We ran r2SCAN on the (100) surface plane of tetragonal lanthanum platinum telluride (La3PtTe2) in I4/mmm (6.7 Å film) and found that its surface energy γ is 0.79 J/m². We ran PET-OMat-S (machine-learned potential) on the (10-10) surface of VMoSi in P-62m (5.7 Å film) and found that its surface energy γ is 2.41 J/m². When orthorhombic intermetallic Y2Ni2Ga(010) surface in Immm (7.9 Å film) is calculated with r2SCAN, the surface energy γ is 1.40 J/m². When the (110) surface of TiW2Mn in F-43m (10.8 Å film) is calculated with r2SCAN (remark: doubtful), the surface energy γ is 2.59 J/m². When orthorhombic intermetallic Mg2LaY2(001) surface in Cmcm (8.2 Å film) is calculated with HSE06 (remark: doubtful: it includes the strain energy of another functional's geometry), the surface energy γ is 0.92 J/m². When monoclinic intermetallic Y2Pd2Cu3(100) surface in C2/m (8.9 Å film) is calculated with PBEsol, the surface energy γ is 1.39 J/m². When the (11-20) surface of ZrAgAl in P63/mmc (6.8 Å film) is calculated with MS0 (remark: doubtful: it includes the strain energy of another functional's geometry), the surface energy γ is 1.64 J/m². We ran r2SCAN+SOC on the (10-10) surface of Mg3Y3Au2Ga in P-62m (6.6 Å film) (remark: doubtful: it includes the strain energy of another functional's geometry) and found that its surface energy γ is 1.34 J/m². When trigonal ZrHf2C2N(11-20) surface in P3m1 (9.8 Å film) is calculated with r2SCAN, the surface energy γ is 3.55 J/m². When hexagonal intermetallic LaPtPdIn(10-10) surface in P63mc (12.0 Å film) is calculated with optB86b-vdW (remark: doubtful: it includes the strain energy of another functional's geometry), the surface energy γ is 1.54 J/m². We ran PBEsol on the (100) surface plane of monoclinic rubidium chromium chloride (RbCrCl3) in C2/c (12.0 Å film) (remark: not the ground state) and found that its surface energy γ is 0.11 J/m². We ran PET-OMat-S (machine-learned potential) on tetragonal intermetallic SrCa2Ga(110) surface in P4/mmm (7.9 Å film) and found that its surface energy γ is 0.40 J/m². When the (100) surface plane of tetragonal rhodium zinc antimonide (Rh4Zn3Sb) in I4/mmm (10.8 Å film) is calculated with HSE06 (remark: doubtful: it includes the strain energy of another functional's geometry), the surface energy γ is 1.60 J/m². When the (11-20) surface of SrSiV2O8 in P-3 (7.9 Å film) is calculated with PBEsol, the surface energy γ is 2.39 J/m². We ran PBEsol+SOC on the (100) surface of TaCo4Al3 in I4/mmm (4.1 Å film) (remark: doubtful: it includes the strain energy of another functional's geometry) and found that its surface energy γ is 2.37 J/m². We ran vdW-DF3-opt1 on the (110) surface plane of monoclinic thallium indium fluoride (TlInF3) in C2/m (16.7 Å film) (remark: doubtful: it includes the strain energy of another functional's geometry) and found that its surface energy γ is 0.32 J/m². We ran r2SCAN+D3(BJ)+SOC on tetragonal intermetallic La2Au2Al(100) surface in P4/mbm (11.8 Å film) (remark: doubtful: it includes the strain energy of another functional's geometry) and found that its surface energy γ is 1.38 J/m². We ran PBEsol on the (001) surface of SrY2Ni4Ga2 in C2/m (7.8 Å film) and found that its surface energy γ is 1.56 J/m². We ran HSE06 on the (11-20) surface plane of rhombohedral barium gold nitride (Ba2AuN) in R3m (4.0 Å film) and found that its surface energy γ is 0.22 J/m². When the (11-20) surface plane of rhombohedral lithium lanthanum tantalum oxide (LiLa2TaO6) in R-3 (8.5 Å film) is calculated with PBEsol (remark: doubtful: the cells may differ in a second way, such as a distortion that only some of them made, so their differences needn't come from the stated change), the surface energy γ is 0.96 J/m². We ran HSEsol on the (11-20) surface plane of rhombohedral lanthanum yttrium selenide (LaY4Se5) in R-3m (6.1 Å film) (remark: doubtful: it includes the strain energy of another functional's geometry) and found that its surface energy γ is 0.98 J/m². We ran PBEsol on monoclinic intermetallic La3RuSn(010) surface in P21/m (7.2 Å film) and found that its surface energy γ is 1.04 J/m². We ran r2SCAN+SOC on the (10-10) surface plane of hexagonal magnesium lanthanum germanide (Mg6La2Ge3) in P-62m (7.1 Å film) (remark: doubtful: it includes the strain energy of another functional's geometry) and found that its surface energy γ is 0.98 J/m². When cubic intermetallic TaCoNiAl(110) surface in F-43m (8.3 Å film) is calculated with LDA (remark: doubtful: it includes the strain energy of another functional's geometry), the surface energy γ is 2.34 J/m².